{"compound": "(110)-oriented Pt₃Sc₂Ti surface", "space_group": "No. 123", "method": "r2SCAN", "workfunction [eV]": 3.70}